Calculated properties

Q: What does r2SCAN meta-GGA give for AlIn2P3 in P3m1 (remark: doubtful: it includes the strain energy of another functional's geometry)?
A: The ΔEf is -0.47 eV per atom.

Q: What does PET-OMAD-S (machine-learned potential) give for Al2Ta3Ti3C4 in P3m1?
A: The ΔEf is -0.77 eV per atom.

Task: estimate the PET-OMat-S (machine-learned potential) result for Ni2TiSrAs2 in R3m.
Answer: ΔEf -0.67 eV per atom

Q: What does DFT-LDA give for Al4InBN6 in P3m1?
A: The ΔEf is -1.18 eV per atom.

Q: What does DFT (PBEsol) give for AgKSiF6 in F-43m (remark: doubtful: it includes the strain energy of another functional's geometry)?
A: The ΔEf is -2.70 eV per atom.

Task: estimate the RPBE result for Rb2KVF6 in Fm-3m (remark: doubtful: it includes the strain energy of another functional's geometry).
Answer: ΔEf -2.77 eV per atom

Q: What does PBE+U give for MnOs2Sr3O9 in Cmcm?
A: The ΔEf is -2.33 eV per atom.

Q: What does vdW-DF-cx give for SnSi4Ge5 in Imm2 (remark: doubtful: it includes the strain energy of another functional's geometry)?
A: The ΔEf is 0.05 eV per atom.

Q: What does DFT-LDA give for SnTaS3Se in P3m1 (remark: doubtful: it includes the strain energy of another functional's geometry)?
A: The ΔEf is -0.62 eV per atom.

Task: estimate the r2SCAN meta-GGA result for GaCu2ScO4 in P-3m1.
Answer: ΔEf -2.02 eV per atom

Task: estimate the PET-MAD-S 1.6 (machine-learned potential) result for Ti2ZrMoSi4 in Pmmm.
Answer: ΔEf -0.38 eV per atom

Q: What does PBE+U give for CsGd2CuS4 in Cmcm?
A: The ΔEf is -1.87 eV per atom.

Task: estimate the rev-vdW-DF2 result for GeScSbTe4 in R3m.
Answer: ΔEf -0.37 eV per atom

Q: What does DFT (PBEsol) give for PtRuMn6N2 in P4/mmm (remark: doubtful)?
A: The ΔEf is -0.30 eV per atom.

Task: estimate the MACE-MPA-0 (machine-learned potential) result for BiSb7 in R3m.
Answer: ΔEf 0.00 eV per atom

Task: estimate the PW91 result for AlGa2NAs2 in Imm2.
Answer: ΔEf -0.31 eV per atom

Q: What does PW91 give for SrCaHfTiO6 in F-43m (remark: doubtful: it includes the strain energy of another functional's geometry)?
A: The ΔEf is -3.33 eV per atom.

Q: What does DFT (PBE) give for WTaN2 in P4/mmm (remark: doubtful: it includes the strain energy of another functional's geometry)?
A: The ΔEf is -0.27 eV per atom.

Task: estimate the DFT (PBE) result for Al2Cu3Pt3 in R-3m (remark: doubtful: it includes the strain energy of another functional's geometry).
Answer: ΔEf -0.48 eV per atom

Q: What does vdW-DF-C09 give for Zr5C2N3 in R-3m?
A: The ΔEf is -1.81 eV per atom.

Q: What does LAK give for AgCo3 in I4/mmm (ferromagnetic) (remark: doubtful: it includes the strain energy of another functional's geometry)?
A: The ΔEf is 0.36 eV per atom.

Task: estimate the MACE-MPA-0+D3(BJ) (machine-learned potential) result for SnZnO3 in R3m.
Answer: ΔEf -1.61 eV per atom

Task: estimate the PET-OMat-S (machine-learned potential) result for zinc-blende GeC (remark: doubtful: it includes the strain energy of another functional's geometry).
Answer: ΔEf 0.37 eV per atom

Q: What does DFT (PBE) give for a sheet of Ti2SSe3 (remark: doubtful: it includes the strain energy of another functional's geometry)?
A: The ΔEf is -1.16 eV per atom.

Q: What does PET-MAD-S 1.6 (machine-learned potential) give for In2AsBi in P-4m2?
A: The ΔEf is 0.04 eV per atom.

Q: What does SevenNet-0 (machine-learned potential) give for kesterite SnHgCu2S4?
A: The ΔEf is -0.30 eV per atom.

Q: What does DFT (PBE) give for Ga2AsSb in R3m (remark: doubtful: it includes the strain energy of another functional's geometry)?
A: The ΔEf is -0.21 eV per atom.

Q: What does revPBE give for Cu2Ni2Ir in R-3m?
A: The ΔEf is 0.04 eV per atom.

Q: What does rev-vdW-DF2 give for InGe2SbTe5 in P3m1?
A: The ΔEf is -0.14 eV per atom.

Q: What does r2SCAN+rVV10 give for TaNbO4 in P-421m (remark: doubtful: it includes the strain energy of another functional's geometry)?
A: The ΔEf is -2.87 eV per atom.

Q: What does PBE+D3(BJ) give for InAlAsBi in Pmm2?
A: The ΔEf is -0.05 eV per atom.

Task: estimate the DFT (PBE) result for MoTiTe4 in P-6m2 (remark: doubtful: it includes the strain energy of another functional's geometry).
Answer: ΔEf -0.39 eV per atom